* initially bare NbN (100) (2.6 nm⁻² N → O), simulation cell with a 0.78 nm² cross-section parallel to the surface: rev-vdW-DF2//r2SCAN+rVV10 (remark: a rebuilt layer, which a real surface needn't reach) φ 4.19 eV, work-function difference, modified minus unmodified surface 0.63 eV
* 4H-SiC (P63mc, #186), Be–O complex (Be_Si–O_C), 4H polytype, charge 0, on the C site with 4 Si at 1.88 to 1.90 Å and the Si site with 4 C at 1.88 to 1.89 Å, atom: Si with 3 C at 1.85 to 1.86 Å and 1 O at 1.86 Å, 1.9 Å from the defect: r2SCAN ΔSCF (remark: such values missed their lab check; the frozen core may make Si's shifts 10 to 20% too large) Si 2p core-level shift relative to the same site in the perfect crystal 1.13 eV, Si 2p core-level shift with respect to the site-averaged pristine bulk value 1.12 eV, Si 2p initial-state CLS vs. the equivalent site in defect-free bulk 1.03 eV, final-state contribution to the Si 2p core-level shift relative to the same site in the perfect crystal 0.10 eV